Simulation summary

Cl replacing Si at the coincidence heterointerface of CoSi(001) in the B20 structure and the N-terminated (111) face of TiN, A = 1.15 nm² per solute, coincidence lattice of 6:15 surface meshes, azimuthal rotation 0°, TiN strained by 1.5% and -2.4% by DFT (PBEsol) (remark: the same calculation in r2SCAN missed its lab check; an idealized interface, with no sites tried inside the TiN; the interface was relaxed in a higher electronic state) => Rice-Wang change in the work of separation per solute atom (negative if embrittling) (solute on the CoSi fracture surface) -3.09 eV
tungstenite (WS2) (space group P6_3/mmc, hexagonal), Sb_S by DD-RSH-CAM (remark: this method missed its lab check) => highest stable charge 0.00 e, lowest stable charge -1 e
MoH* + H* → Mo* + H2* on an Si-terminated Mo5Si3(110) slab by harmonic transition-state theory on optB88-vdW//rev-vdW-DF2 (remark: the same calculation in rev-vdW-DF2 missed its lab check on barriers; only an estimate, as no saddle converged) => log10 of the forward rate constant in s⁻¹ (200 °C, per site at unit coverages) 2.5, log10 of the forward rate constant in s⁻¹ (300 °C, per site at unit coverages) 4.4, log10 of the forward rate constant in s⁻¹ (400 °C, per site at unit coverages) 5.8, log10 of the backward rate constant in s⁻¹ (300 °C, per site at unit coverages) 10.0
α-cristobalite SiO2(101) slab with a surface concentration of 4.9 F atoms per nm², ligand transfer F* + SiCl(CH3)3 → Cl* + SiF(CH3)3, which hands Cl to a top Si atom (originally bonded to 3 O and 1 F), surface area of 1.63 nm² per cell by transition-state theory on rev-vdW-DF2//r²SCAN+rVV10 (remark: r2SCAN+rVV10 missed its lab check on barriers) => log10 of the rate of crossing the barrier in s⁻¹ (from the gas at 1 Torr, per free site, 150 °C) -18.0, log10 of the rate of crossing the barrier in s⁻¹ (from the gas at 1 Torr, per free site, 250 °C) -14.5, log10 of the rate of crossing the barrier in s⁻¹ (from the gas at 1 Torr, per free site, 350 °C) -12.1, log10 of the rate constant of crossing the barrier in s⁻¹ (from the adsorbed state, 150 °C) -10.3, log10 of the rate constant of crossing the barrier in s⁻¹ (from the adsorbed state, 250 °C) -6.2, log10 of the rate constant of crossing the barrier in s⁻¹ (from the adsorbed state, 350 °C) -3.4
HfO2(-111) (monoclinic, hydroxylated, 2.3 terminal OH nm⁻² + 2.3 bridging OH nm⁻²), P atom (bonded to 3 H, and to Hf of the surface) of intact adsorbed PH3, θ = 0.76 nm⁻² by r²SCAN ΔSCF on r²SCAN+rVV10 geometries (remark: not checked against measurements) => core-level P 2p3/2 binding-energy shift (relative to P bonded to 3 H in gaseous PH3) -0.66 eV, initial-state part of the P 2p3/2 shift (relative to P bonded to 3 H in gaseous PH3) 0.91 eV, final-state (screening) part of the P 2p3/2 shift (relative to P bonded to 3 H in gaseous PH3) -1.57 eV
the gas-phase dissociation TiCp2Me → TiCp2 + CH3 by ωB97M-V//ωB97X-D3(BJ) (remark: not checked against measurements) => bond dissociation energy at 0 K 2.08 eV
SiCl3OH* → SiCl3* + OH* on the Si-terminated (10-11) surface of hexagonal MoSi2 by r²SCAN+rVV10//rev-vdW-DF2 (remark: the same calculation in rev-vdW-DF2 missed its lab check) => activation barrier from the adsorbed reactant 0.69 eV, energy of the transition state relative to the gas-phase reactant 0.13 eV
Si2H6* → SiH3SiH2* + H* on Si-terminated C54-TiSi2(111) with 10.3 Cl/nm² preadsorbed, in-plane cell area 1.36 nm² by harmonic transition-state theory on optB88-vdW//rev-vdW-DF2 (remark: the same calculation in rev-vdW-DF2 missed its lab check on clean surfaces' barriers; the surface itself rearranges; the layer rearranges into a lower form than its reference; an adsorbed state may be short-lived; the layer rearranges into a higher form than its reference, and a lower one may exist; the layer has a lower arrangement that the search missed; the barrier may be too high, as the path starts above the reactants' lowest state; counts from the reactant's rearranged layer; the top may be too high, as its layer is in a higher form than the reactant's; may include a further rebuilding of the surface) => log10 of the backward rate constant in s⁻¹ (300 °C, per site at unit coverages) -3.4
wurtzite GaN with Sc on 25% of the cation sites, (0001) film at +1% biaxial strain, one quasi-random Ga36Sc12N48 cell, uniform polarization reversal through the layered hexagonal structure by r²SCAN+rVV10 => spontaneous polarization (half the charge switched along c) 116.5 μC/cm², mean travel of the anions relative to the cations 1.158 Å, effective charge of an anion over its travel -3.05 e
Pt (space group Fm-3m), free-standing 1.48 nm diameter [100] nanowire, 45 atoms per repeat by RPBE on rescaled PBEsol geometries (remark: this method missed its lab check on elements' work functions) => work function 5.12 eV
addition MoO2Cl2(g) + CH4(g) → Mo(CH3O)(OH)Cl2(g) by ωB97X-D3(BJ) => H-C distance (broken bond, in the product) 4.67 Å, H-C Mayer bond order (broken bond, in the product) 0.00, H-O distance (new bond in the product) 0.97 Å, H-O Mayer bond order (new bond in the product) 0.94, C-O distance (new bond in the product) 1.42 Å, C-O Mayer bond order (new bond in the product) 0.86
(-111)-oriented β-ZrF4 surface, reaction Zr(acac)4* → Zr vacancy + Zr(acac)4(g) at a top Zr atom (originally bonded to 6 F), surface area of 1.80 nm² per cell by rev-vdW-DF2//r²SCAN+rVV10 (remark: not checked against measurements; a state may be metastable) => desorption energy of the etch product 1.91 eV
gaseous Ir(acac), name: (acetylacetonato)iridium by B2GP-PLYP-D3(BJ)//ωB97X-D3(BJ) (remark: not checked against measurements; spin-contaminated) => vertical electron affinity 0.06 eV
c-Si, H_i–S_Si, overall spin moment 0 μB when the defect charge is +1, 1 μB when it is 0 by HISS (remark: depends on the cell's size; such values missed their lab check) => vertical photoionization energy (electron release from charge 0) 0.06 eV, vertical emission energy if radiative (hole capture at charge 0) 1.36 eV, vertical photoionization energy (hole release from charge +1) 1.41 eV
Ag(111) under 1.5% of biaxial compression by r²SCAN+rVV10 => d-band centre of top-layer Ag relative to the Fermi level -4.51 eV
monoclinic (P21/c) ZrO2, clamped to the polar phase's (111) plane at +1% biaxial strain, in its own lowest orientation by r2SCAN meta-GGA (remark: not checked against measurements) => shortest edge of the pseudocubic cell 4.964 Å, middle edge of the pseudocubic cell 5.121 Å, longest edge of the pseudocubic cell 5.330 Å